Relaxed structures from a DFT study of a vacancy of Si next to interstitial O in SiC (P63mc)

They can include metastable forms and reference structures, such as a clean host or a free molecule. Learned potentials proposed many of the starting structures, and made any amorphous part.

A periodic cell (C80OSi79, charge -1, net moment 1 μB), relaxed in HSE06:
160
Lattice="-6.1558 10.6622 0 7.6948 -2.6655 -10.0772 -12.3116 -5.3311 0" pbc="T T T"
C -6.156 -5.33 -8.19
C -3.072 -5.324 -8.192
C -7.687 -2.667 -8.185
C -4.615 -2.664 -8.19
C -1.535 -2.655 -8.19
C 1.538 -2.665 -8.197
C 4.617 -2.668 -8.193
C -9.232 0.003 -8.187
C -6.161 -0.003 -8.185
C -3.087 0.003 -8.19
C -0.008 0.024 -8.192
C 3.076 0.003 -8.191
C -10.768 2.676 -8.188
C -7.694 2.666 -8.191
C -4.62 2.657 -8.192
C 1.553 2.673 -8.185
C -6.148 5.33 -8.192
C -3.064 5.313 -8.194
C 0.012 5.341 -8.187
C -1.526 2.674 -7.889
Si -4.613 -6.215 -7.562
Si -6.154 -3.554 -7.558
Si 0.001 -3.553 -7.562
Si -3.073 -3.547 -7.561
Si -7.699 -0.89 -7.556
Si -4.62 -0.888 -7.553
Si -1.541 -0.873 -7.561
Si 1.532 -0.883 -7.57
Si 4.613 -0.891 -7.566
Si -9.234 1.778 -7.561
Si -6.159 1.775 -7.554
Si 3.079 1.783 -7.561
Si -7.689 4.444 -7.563
Si -4.607 4.434 -7.562
Si 1.539 4.445 -7.558
Si -3.077 7.1 -7.572
Si 0.006 7.108 -7.566
Si -3.084 1.775 -7.544
Si 0.028 1.788 -7.535
Si -1.517 4.463 -7.536
C -7.699 -6.223 -5.671
C -9.229 -3.554 -5.662
C -6.154 -3.556 -5.663
C -3.075 -3.548 -5.672
C -10.771 -0.886 -5.656
C -7.696 -0.889 -5.659
C -4.621 -0.892 -5.656
C -1.539 -0.879 -5.667
C 1.535 -0.89 -5.67
C -12.313 1.782 -5.669
C -9.236 1.78 -5.664
C -6.162 1.776 -5.656
C -10.77 4.448 -5.67
C -7.691 4.443 -5.673
C -4.612 4.438 -5.669
C -6.157 7.108 -5.671
C -3.084 7.105 -5.673
C -3.096 1.768 -5.638
C 0.022 1.773 -5.632
C -1.535 4.464 -5.634
Si -6.16 -5.336 -5.049
Si -10.764 -2.662 -5.028
Si -7.693 -2.667 -5.039
Si -4.614 -2.672 -5.036
Si -1.538 -2.658 -5.041
Si -12.308 0.008 -5.031
Si -9.235 0.003 -5.038
Si -6.159 -0.001 -5.031
Si -3.081 -0.002 -5.027
Si 0.003 0 -5.03
Si 3.075 -0.001 -5.045
Si -10.778 2.669 -5.049
Si -7.7 2.671 -5.037
Si -4.622 2.665 -5.028
Si -1.538 2.667 -5.049
Si -9.225 5.338 -5.05
Si -6.151 5.329 -5.042
Si -3.079 5.333 -5.031
Si -4.621 7.995 -5.041
Si -1.545 7.993 -5.048
C -9.237 -5.334 -3.154
C -13.863 2.659 -3.159
C -10.783 2.667 -3.165
C -12.319 5.322 -3.166
C -9.215 5.343 -3.175
C -6.15 5.326 -3.17
C -7.696 8.007 -3.17
C -4.624 7.994 -3.151
C -10.765 -2.659 -3.141
C -7.693 -2.667 -3.15
C -4.615 -2.68 -3.144
C -12.309 0.004 -3.144
C -9.232 0.005 -3.149
C -6.161 -0.002 -3.139
C -3.081 -0.006 -3.14
C 0.002 -0.001 -3.144
C -7.707 2.676 -3.144
C -4.625 2.667 -3.141
C -1.54 2.666 -3.15
C -3.083 5.331 -3.145
Si -10.773 -4.44 -2.518
Si -7.696 -4.447 -2.526
Si -12.312 -1.776 -2.519
Si -9.227 -1.771 -2.515
Si -6.148 -1.789 -2.515
Si -3.068 -1.79 -2.515
Si -13.855 0.884 -2.519
Si -10.773 0.894 -2.521
Si -7.701 0.904 -2.515
Si -4.617 0.889 -2.515
Si -1.539 0.888 -2.517
Si -15.4 3.549 -2.521
Si -12.327 3.545 -2.529
Si -9.256 3.589 -2.549
Si -6.163 3.571 -2.515
Si -3.081 3.554 -2.517
Si -10.756 6.184 -2.55
Si -7.667 6.237 -2.476
Si -4.626 6.216 -2.505
Si -6.164 8.881 -2.505
C -9.386 3.677 -0.656
C -10.745 6.027 -0.657
C -7.512 6.327 -0.696
C -10.763 -4.423 -0.624
C -12.309 -1.777 -0.623
C -9.215 -1.762 -0.621
C -6.12 -1.822 -0.622
C -13.842 0.88 -0.624
C -10.773 0.888 -0.626
C -7.713 0.946 -0.621
C -4.617 0.889 -0.623
C -1.54 0.89 -0.623
C -12.355 3.529 -0.633
C -15.396 3.555 -0.626
C -6.158 3.578 -0.625
C -3.079 3.551 -0.622
C -13.856 6.216 -0.63
C -4.573 6.217 -0.614
C -9.216 8.873 -0.625
C -6.138 8.928 -0.615
O -9.75 5.035 -0.107
Si -12.301 -5.315 -0.002
Si -10.761 -2.653 -0.003
Si -7.681 -2.672 -0.002
Si -15.378 -0.003 0
Si -12.309 -0.002 -0.003
Si -9.229 0.02 0
Si -6.153 0.002 -0.006
Si -3.078 -0.013 -0.005
Si -13.874 2.652 -0.001
Si -10.822 2.659 -0.001
Si -4.63 2.672 -0.004
Si -1.542 2.664 -0.003
Si -7.736 2.781 -0.001
Si -15.394 5.33 -0.004
Si -12.344 5.291 -0.003
Si -6.168 5.374 -0.017
Si -10.696 7.904 -0.002
Si -7.665 7.967 -0.018
Si -4.625 7.996 -0.006
